Simulation summary

| crystal | symmetry | case | method | remark | average electron effective mass [m₀] | measured |
|---|---|---|---|---|---|---|
| ordered Hf0.5Zr0.5O2 | P21/m, #11 | -0.5% strain applied along the [100] axis | LDA | - | 0.79 | - |
| Mg4Zn3O7 | R3m, #160 | - | PBEsol | - | 0.32 | - |
| gamma-CuI | F-43m | - | revTPSS | - | 0.16 | electron mass 0.3 m_e (γ, zincblende) |
| ordered Sc0.5In0.5N | P4/mmm, #123 | - | PBEsol | - | 0.11 | - |
| HfZrTiSiO8 | I-4m2, #119 | biaxial ε_∥ = +2%, (110) plane | PBE | - | 1.71 | - |
| Ba2PbO4 | Pbam, #55 | in the Sr2PbO4 lattice | RPBE | - | 0.48 | - |
| ordered In0.25Sc0.75N | I4/mmm, #139 | in the YSc3N4 lattice | PBEsol | - | 0.30 | - |
| InCrBr3 | P21/c | -0.5% biaxial strain in the (001) plane | rev-vdW-DF2 | doubtful: the gap is so narrow that the bands may be inverted | 1.10 | - |
| BN | - | two-dimensional crystal | PBEsol | - | 0.93 | - |
| WMoTe4 | P-6m2 | - | TASK | doubtful | 0.86 | - |
| Y4InN5 | R-3m, #166 | - | PBEsol | - | 0.31 | - |
| LiCNS | P63mc, #186 | - | PBE | doubtful | 0.95 | - |
| Cs3AuSe | P63/mmc, #194 | - | r²SCAN | - | 0.59 | - |
| ordered Hf0.5Ti0.5O2 | P21/m, #11 | - | PBE | - | 1.82 | - |
| fluorite-type SrF2 | - | biaxial ε_∥ = +0.8%, (110) plane | PBEsol | - | 0.51 | - |
| CaZn2P2 | P-3m1, #164 | (0001) biaxial strain, ε_∥ = +2%, ε_⊥ = 0 | PBEsol | - | 0.32 | - |
| GeZnSi2O6 | R3, #146 | - | PBEsol | - | 0.99 | - |
| ordered Ga0.75Al0.25P0.75As0.25 | Cm, #8 | (001) biaxial strain, ε_∥ = +3%, ε_⊥ = 0 | PBE | - | 0.08 | - |
| Sn3S2Se4 | P3m1, #156 | -0.75% strain applied along the [1-100] axis | r2SCAN+D3(BJ) | - | 0.37 | - |
| Ge4HfSnO8 | P2/m, #10 | - | SCAN | - | 0.61 | - |
| KYBiTaO6 | P4mm | - | AM05 | - | 0.46 | - |
| Ga4Al2P3As3 | P3m1, #156 | uniaxial ε_[11-20] = +1%, ε_⊥ = 0 | PBEsol | - | 0.11 | - |
| ordered Cd0.25Zn0.75O | Pm, #6 | biaxial ε_∥ = -3%, (001) plane | PBE | doubtful: the gap is so narrow that the bands may be inverted | 0.08 | - |
| ordered InOCl0.5Br0.5 | Pmm2, #25 | - | LDA | - | 0.27 | - |